{"compound": "FeLaO3", "space_group": "Pnma", "system": "substitutional sulfur impurity at the oxygen site (5-fold site), 1 out of 24", "method": "MGGAC", "remark": "doubtful", "net spin magnetisation per cell [μ_B]": 26}
{"compound": "zinc-blende SZn", "space_group": "F-43m", "system": "substitutional arsenic impurity at the zinc site, 1 out of 27", "method": "PBEsol+U", "remark": "doubtful: the moment doesn't fit the electron count, so bands are partly filled on this k-mesh", "net spin magnetisation per cell [μ_B]": 0.721, "highest spin magnetic moment among all atomic sites [μ_B]": 0.190}